Compound	Symmetry	Theory	Remark	Energy relative to the composition-weighted average of Ag<sub>3</sub>Sn and Ag<sub>3</sub>Sb in their P63/mmc forms [meV atom⁻¹]
hexagonal Ag<sub>6</sub>SnSb (silver tin antimonide)	#187	r2SCAN meta-GGA	doubtful	-0.151